LDA run on a bilayer of WSiGeN4 (N-Si-N-W-N-Ge-N from the bottom) on WSiGeN4 (N-Ge-N-W-N-Si-N from the bottom) sliding from AbBcBbA BaAcAaB to AbBcBbA CbBaBbC stacking, sites lettered from the bottom, anions in capitals (remark: not checked against measurements) finished: lattice constant a (taken from the isolated layer and kept fixed) = 2.932 Å, sliding barrier (out of AbBcBbA BaAcAaB stacking) = 51.97 meV per unit cell, sliding barrier per area (out of AbBcBbA BaAcAaB stacking) = 6.979 meV/Å², sliding barrier (out of AbBcBbA CbBaBbC stacking) = 0.19 meV per unit cell, peak interlayer shear stress (out of AbBcBbA BaAcAaB stacking) = 1449 MPa
harmonic transition-state theory on r²SCAN+rVV10//rev-vdW-DF2 run on reaction Si2H6* → 2 SiH3* on Si-terminated tetragonal MoSi2(112) precovered with 16.9 F per nm², surface cell area 1.24 nm² (remark: the same calculation in rev-vdW-DF2 missed its lab check on clean surfaces' barriers; the surface itself rearranges; the layer rearranges into a higher form than its reference, and a lower one may exist; the layer has a lower arrangement that the search missed; may include a further rebuilding of the surface; only an estimate, as no saddle converged) finished: log10 of the reverse rate coefficient in s⁻¹ per surface site at 300 °C, for unit coverages of the reacting species = -15.6
RPBE ΔSCF on r²SCAN+rVV10 geometries run on bare Rh(111) surface, surface Rh atom (bonded to 9 Rh, and to C of the adsorbate; 0.1 Å above the adsorbate-free surface's top heavy atom) beside the adsorbed product of the step Me* → CH2* + H* (earlier: Me is adsorbed alone), θ = 1.01 nm⁻² (remark: the product may have lower forms) finished: BE(Rh 3d5/2) relative to the Fermi edge with single-line experimental calibration = 307.09 eV, Rh 3d5/2 BE shift from the substrate signal = -0.13 eV
r²SCAN with semicore states run on amorphous In-Ga-Zn oxide (In:Ga:Zn = 3:2:1), O atom (bonded to 2 In, 1 Ga and 1 Zn at 1.93 to 2.21 Å), defect-free, quenched sample 5 (remark: such values missed their lab check; a learned potential made the glass) finished: ¹⁷O QCC (C_Q) = 2.79 MHz
r2SCAN run on non-crystalline In–Ga–Zn oxide with [In]:[Ga]:[Zn] = 4:1:1, O atom (bonded to 3 In, 1 Ga and 1 Zn; to 3 In and 1 Ga without the defect; 2.65 Å from the defect) at an O vacancy holding two H (charge 0; as two H on metals; the missing O was bonded to 3 In and 1 Zn; nearest metals In at 2.2 Å, Zn at 2.2 Å, In at 2.3 Å, In at 2.5 Å and Ga at 3.2 Å) (remark: not checked against measurements; a learned potential made the glass; with the core hole its sign may differ) finished: initial-state oxygen 1s core-electron binding energy minus its mean value in the film without defects = -0.26 eV, initial-state oxygen 1s core-electron binding energy minus that of the same atom without the defect = 0.08 eV
PBEsol ΔSCF on r²SCAN+rVV10 geometries run on α-cristobalite SiO2(101) with 4.9 Q³ silanols/nm², O atom (in C8H24N4O3Ta; bonded to H and O) of the adsorbed product of the step O-Ta(NMe2)4* + O3 → O-Ta(NMe2)3(NMeCH2-OOOH)* (earlier: Ta(NMe2)5 binds at O-H and loses NMe2 as HNMe2), θ = 0.61 nm⁻² (remark: its lab check passed, but had no case like this; the product may have lower forms; less sure, as electrons probably drifted into a level that the hole pulls down) finished: BE(O 1s) relative to E_vac of the surface prior to adsorption (single-line experimental calibration) = 539.32 eV, O 1s BE shift from the substrate signal = 1.37 eV
optB86b-vdW on r²SCAN geometries run on hexagonal V2AlC (P63/mmc, No. 194), antimony substitutional on aluminum (remark: not checked against measurements) finished: Sb impurity formation energy, referenced to bulk Sb and bulk Al = 0.67 eV
DD-PBE0 on HSE06 geometries run on c-Si, hydrogen interstitial next to a substitutional selenium dopant, charge 0, spin 1/2, about C3v symmetry, nucleus: Si with 4 Si at 2.35 to 2.36 Å, 3.76 Å from the atom with the most spin, mean of 6 alike (remark: the cell is far too small for this state) finished: net spin within the atom's Voronoi cell = 0.014 electrons
r2SCAN run on O vacancy with added H near the amorphous La2O3/amorphous SiO2 interface, in the amorphous La2O3, 0.5 Å away from interface 1 (remark: one site in one model; the defect moves or rebonds away from this site; a lower state of another sort isn't counted; a lower structure may be missing; the passivant doesn't stay bonded at the defect; a nearby site is lower; includes a wider rearrangement of the stack; an unsure charge correction; not checked against measurements) finished: detachment energy of hydrogen as a free atom when the Fermi level lies at the valence band edge of amorphous La2O3 = 4.90 eV
RPBE on r²SCAN geometries run on initially clean Al(100) with 12.6 F atoms added per nm², recoil ejection of F from the surface, PKA: outermost F with 2 F–Al bonds to the surface, direction: outward normal, cell: 1.27 nm², temperature: 0 K (remark: the same calculation in r2SCAN missed its lab check on differences between elements' cohesive energies) finished: energy cost of removing a neutral fluorine atom with all atomic positions fixed = 7.35 eV
r²SCAN+rVV10 run on a parallel bilayer of WSi2N4 with its upper layer shifted 1/6 of the cell's long diagonal from AbBcBbA AbBcBbA stacking, at -2% biaxial strain, sites lettered from the bottom, anions in capitals, AbBcBbA BcCaCcB is at 1/3 (remark: not checked against measurements) finished: energy relative to AbBcBbA BcCaCcB stacking = 33.50 meV per unit cell, vdW gap d_vdW (atomic plane to atomic plane) = 3.236 Å, electrostatic potential of the top vacuum region relative to the bottom one = 21.5 mV
CCSD(T)//ωB97X-D3(BJ) run on gas-phase dissociation MoO2Cl(NMe2) → MoOCl(NMe2) + O (remark: not checked against measurements; some of this molecule's thresholds have a large triples correction; a ground state's spin is unsure) finished: bond dissociation energy at 0 K = 6.69 eV
PW6B95-D3(BJ)//ωB97X-D3(BJ) run on gas-phase abstraction V(N(CH3)2)4 + H → V(CH3NCH2)(N(CH3)2)3 + H2 (remark: the same calculation in ωB97M-V missed its lab check on activation energies) finished: 298 K activation enthalpy for the triplet channel measured from the separated-reactant asymptote = -2.9 kJ/mol
r2SCAN run on amorphous GaZnO_x (Ga/Zn = 1/2), Ga atom (bonded to 4 O; 3.47 Å from the defect) at an O vacancy holding one H (charge +1; as H on metal; the missing O was bonded to 1 Ga and 2 Zn; nearest metals Ga at 1.7 Å, Zn at 2.0 Å, Zn at 2.1 Å, Ga at 3.0 Å and Zn at 3.4 Å) (remark: not checked against measurements; a learned potential made the glass; without the cell's charged background, about 0.2 eV higher per unit of positive charge; with the core hole its sign may differ) finished: initial-state gallium 1s core-electron binding energy minus its mean value in the film without defects = 0.44 eV, initial-state gallium 1s core-electron binding energy minus that of the same atom without the defect = 0.09 eV
DD-r²SCAN run on monoclinic ZrO2 (P21/c), Ba on Zr's site, net spin 0 μB at charge 0 and 1 μB at charge -1 (remark: one charge is never the lowest (negative U); such values missed their lab check) finished: accepting-mode phonon energy ħΩ for charge state 0, along the 0/-1 configuration coordinate = 55 meV, E(q = -1, R_eq of q = 0) − E(q = -1, R_eq of q = -1) = 3.90 eV, dimensionless Huang–Rhys coupling constant S for the defect relaxing in charge state -1 from its charge 0 geometry = 100, accepting-mode phonon energy ħΩ for charge state -1, along the 0/-1 configuration coordinate = 36 meV
r2SCAN run on AlN (P63mc, No. 186), ordered alloy with Si substituting for 1 of 8 N atoms, wurtzite phase, neutral Al8N7Si cell with P3m1 symmetry, under uniaxial tensile stress in the [0001] direction finished: lateral strain normal to both the tensile axis and [2-1-10] at 10.6% elongation = -1.6 %, lateral strain normal to both the tensile axis and [2-1-10] at 11.2% elongation = -1.7 %
PBEsol run on a single Pd adatom at a B step (with a triangular microfacet) of Ag(111) (remark: the same calculation in r2SCAN+rVV10 missed its lab check on metal adatoms) finished: step-foot adsorption energy, E_ads = E(slab+atom) − E(slab) − E(atom) = -3.810 eV
r²SCAN+rVV10 run on (001)-oriented tetragonal PbTiO3 film (P4mm) sandwiched between shorted oxygen-terminated IrO2(110) electrodes, 11 cation planes thick, ending in PbO, rutile IrO2 strained to fit the film, single domain (remark: the same calculation in HSE06 missed its lab check; an electrode reconstructed; an interface reacted) finished: electron Schottky barrier height with polarization pointing away from the interface = 1.35 eV, Schottky barrier for electrons Φ_Bn (P toward the contact) = 0.96 eV, p-type SBH (polarization away from the interface) = 0.68 eV, p-type Schottky barrier with polarisation pointing towards the interface = 1.06 eV
r2SCAN run on 4H-SiC (P63mc), F on C's site next to Ti on Si's site, 4H polytype, charge +1, on the C site with 4 Si at 1.88 to 1.90 Å and the Si site with 4 C at 1.88 to 1.89 Å (remark: such values missed their lab check) finished: initial-state chemical shift of the carbon 1s binding energy for one atom 3.3 Å from the centre of the defect, referenced to the perfect lattice = 0.34 eV, initial-state Si 2p core-level binding energy shift relative to the pristine crystal, averaged over 2 atoms at 3.6 Å from the defect center (lower value of 2 inequivalent site types at that distance) = 0.30 eV, initial-state chemical shift of the silicon 2p binding energy, referenced to the perfect lattice, for the atom with the higher value of 2 distinct kinds lying 3.6 Å from the centre of the defect = 0.49 eV, initial-state C 1s core-level binding-energy shift relative to the perfect crystal, averaged over 2 atoms 3.7 Å from the defect center = 0.68 eV, initial-state Si 2p core-level binding-energy shift relative to the perfect crystal, averaged over 2 atoms 4.9 Å from the defect center = 0.59 eV
PBEsol ΔSCF on r²SCAN+rVV10 geometries run on surface-hydroxylated m-HfO2(001) (7.6 OH_br/nm²), surface Hf atom (bonded to 6 O, and to Cl of the adsorbate; 1.1 Å below the adsorbate-free surface's top heavy atom; Hf-O 1.96 to 2.26 Å, Hf-adsorbate Cl 2.83 Å) beside intact adsorbed SiCl4, θ = 0.95 nm⁻² (remark: its lab check passed, but had no case like this; less sure for a transition metal in a compound) finished: Hf 4f7/2 BE shift from the substrate signal = 0.01 eV
HSE06 on r²SCAN geometries run on non-crystalline In–Ga–Zn oxide with [In]:[Ga]:[Zn] = 2:3:1, H atom (neighbours Ga at 1.74 Å (which has 4 O), In at 1.92 Å (5 O); nearest O at 2.59 and 2.65 Å) at an O vacancy holding one H (charge +1; as H on metal; the missing O was bonded to 2 In and 2 Ga; nearest metals In at 2.1 Å, Ga at 2.2 Å, Ga at 2.4 Å, In at 2.5 Å and Zn at 2.9 Å) (remark: such values missed their lab check, which had only other elements; a learned potential made the glass) finished: ²H quadrupole coupling constant C_Q = 0.050 MHz, EFG asymmetry parameter η = 0.52
PBEsol on r²SCAN geometries run on additional Sc atom in F-doped silica glass (SiOF) with 7% F, q = +2, E_F = E_g/2 above the VBM, average of the lowest-energy sites of all cells (remark: not checked against measurements; the glass is a bond-switching model) finished: formation energy in the Sc-rich limit (bulk Sc reference) = 0.59 eV, E_sol (ref. free Sc atom) = -3.94 eV
rev-vdW-DF2//r²SCAN+rVV10 run on InF3 bulk phase (R-3c), etch reaction InF3(s) + en(g) → InF3(en)(g) (en = ethylenediamine) (remark: only r2SCAN+rVV10 has a lab check's verdict) finished: overall reaction energy, normalised to the number of atoms removed = 0.91 eV
r2SCAN run on amorphous In-Zn oxide (In:Zn = 1:5), Zn atom (bonded to 4 O; 2.32 Å from the defect) at two interstitial H from a split H2 (charge 0; as one H on metal and a hydroxyl; the metals nearest to either H are Zn at 1.7 Å, Zn at 1.7 Å, Zn at 2.3 Å, Zn at 2.4 Å and Zn at 2.6 Å) (remark: not checked against measurements; a learned potential made the glass; with the core hole its sign may differ) finished: initial-state zinc 1s core-electron binding energy minus its mean value in the film without defects = 0.00 eV, initial-state zinc 1s core-electron binding energy minus that of the same atom without the defect = 0.41 eV